formula & symmetry & case & theory & remark & on-site IFC along the stiffest principal axis (rest of the lattice fixed) [eV/Å²] & middle eigenvalue of the on-site force-constant matrix with all other atoms held fixed [eV/Å²] & smallest eigenvalue of the on-site force-constant matrix with all other atoms held fixed [eV/Å²] & decrease in harmonic zero-point energy on replacing hydrogen with deuterium [meV] \\
\hline
4H-carborundum & P6$_{3}$mc & (H$_\text{i}$ + O$_\text{i}$) complex, 4H polytype, charge -1, Cs symmetry, atom: the defect's H, with 3 Si as neighbours & r²SCAN & the structure may be metastable in r2SCAN & 16.6 & 7.46 & 6.51 & 87 \\